DFT results

When ScY₂Na₃S₆ (No. 12) is calculated with r²SCAN, the average QTAIM atomic volume of Na is 9.2 Å3, the average QTAIM atomic volume of Y is 14.2 Å3, the average QTAIM atomic volume of Sc is 10.3 Å3 and the average QTAIM atomic volume of S is 32.6 Å3.
We ran r2SCAN+U on WLiCs₂F₆ (No. 59) and found that its average QTAIM atomic volume of Cs is 31.1 Å3, its average QTAIM atomic volume of Li is 3.5 Å3, its average QTAIM atomic volume of W is 13.4 Å3 and its average QTAIM atomic volume of F is 15.4 Å3.
When ludwigite-type Ni₂CoO₅B is calculated with r2SCAN+U, the average QTAIM atomic volume of Ni is 8.4 Å3, the average QTAIM atomic volume of Co is 7.4 Å3, the average QTAIM atomic volume of B is 1.5 Å3 and the average QTAIM atomic volume of O is 10.9 Å3.
When Cs2Pb2TeS2 (C2/m) is calculated with r2SCAN+rVV10, the average QTAIM atomic volume of Cs is 39.2 Å3, the average QTAIM atomic volume of Pb is 32.4 Å3, the average QTAIM atomic volume of Te is 55.4 Å3 and the average QTAIM atomic volume of S is 35.1 Å3.
We ran r²SCAN on Au₁₄CuSi (No. 38) and found that its average QTAIM atomic volume of Cu is 11.5 Å3, its average QTAIM atomic volume of Au is 18.1 Å3 and its average QTAIM atomic volume of Si is 10.6 Å3.
We ran r²SCAN on BiCa₄PO (No. 107) and found that its average QTAIM atomic volume of Ca is 14.4 Å3, its average QTAIM atomic volume of Bi is 54.5 Å3, its average QTAIM atomic volume of P is 42.4 Å3 and its average QTAIM atomic volume of O is 16.0 Å3.
When Am₂O₂Cl (No. 164) is calculated with r²SCAN, the average QTAIM atomic volume of Am is 20.6 Å3, the average QTAIM atomic volume of O is 14.1 Å3 and the average QTAIM atomic volume of Cl is 27.9 Å3.
We ran r2SCAN+rVV10 on C₂₈H₃₂O₄S₂ (No. 2) and found that its average QTAIM atomic volume of C is 9.1 Å3, its average QTAIM atomic volume of H is 6.9 Å3, its average QTAIM atomic volume of O is 16.0 Å3 and its average QTAIM atomic volume of S is 24.1 Å3.